Calculated properties

[PBE] Hg₂ZnTe₃ in C2, substitutional indium impurity at the mercury site, sublattice concentration 1/8: calculated maximum bandgap in the neighbourhood of the Fermi energy = 0.211 eV, calculated energy gap between occupied and unoccupied states = 0.000 eV
[PBE] ordered GeTe₀.₅S₀.₅, two-dimensional (2D) nanosheet: conduction band minimum below the vacuum level = 3.31 eV
[PBE+D3(BJ)] 1T-HfSe2 in P-3m1, sheet, 4 layers: conduction band minimum below the vacuum level = 5.08 eV
[PBE] ordered KMg₀.₅Zn₀.₅F₃ in Fm-3m: incompressibility = 69 GPa
[PBE] HfTiN (100) in Pmn2₁, 7.9 Å thick: density of electronic states g(E) within roughly 0.2 eV on either side of the Fermi level = 0.849 states/eV per atom
[PBEsol] HfTi₂N₃ in P-3m1, neutral antisite hafnium on the titanium sublattice, 24 atoms/cell: density of electronic states g(E) within roughly 0.4 eV on either side of the Fermi level = 0.347 states/eV per atom
[LDA] NbSeSBr₂ in P-1, two-dimensional (2D) nanosheet, thickness of 2 layers: conduction band minimum below the vacuum level = 3.92 eV
[HSE06@PBE] CdCl₂ in R-3m, two-dimensional (2D) nanosheet, thickness of 3 layers: conduction band minimum below the vacuum level = 3.99 eV